Calculated properties

V6Cr3B2C7 (space group Amm2, orthorhombic); GGA-PBE; B0 296 GPa